Within DFT-PBE, the (11-20) surface of B2NP [R3m] (5.8 Å film) is found to have an electron affinity of 4.00 eV. Within DFT-PBE, a (110)-oriented surface of B1 YN (slab thickness = 10.4 Å) is found to have an electron affinity of 2.29 eV. A freestanding sheet of HfPtS4 [P2/m, No. 10] (1 layer thick) was studied in DFT (LDA) (remark: doubtful: the cell's symmetry or starting geometry may have kept it from a lower structure), where its electron affinity equals 5.49 eV. Within DFT-PBEsol, a (10-10)-oriented surface of HgS [P63mc, No. 186] (slab thickness = 7.2 Å) is found to have an electron affinity of 4.70 eV.